With DFT-LDA, we obtain for a (0001) film of Co2Si3 (about 9 Å thick) an electron work function of 4.81 eV.
Calculations on the (010) facet of orthorhombic Pt3Ni4 (space group Immm) (7.1 Å film) with WC yield an electron work function of 4.87 eV.
With r2SCAN meta-GGA, we obtain for the (101) facet of tetragonal Sc5Ag4Zn (space group P4/mmm) (6.6 Å film) an electron work function of 3.36 eV.
Calculations on the (100) facet of monoclinic Sc5GeTe5 (space group C2/m) (18.1 Å film) with r2SCAN meta-GGA yield an electron work function of 3.97 eV.
Calculations on the (110) surface of Ti2W (space group I4/mmm) (11.3 Å film) with DFT (PBEsol) yield an electron work function of 4.63 eV.
With r2SCAN meta-GGA, we obtain for the (11-20) surface of CaLaPt4In2 (space group P-6m2) (6.9 Å film) an electron work function of 3.60 eV.
With vdW-DF3-opt2, we obtain for the (110) surface of Pd2P (space group Fm-3m) (10.0 Å film) an electron work function of 4.98 eV.
Calculations on the (010) facet of orthorhombic YScNi2Zn (space group Imm2) (10.4 Å film) with HSE06 hybrid DFT yield an electron work function of 3.47 eV.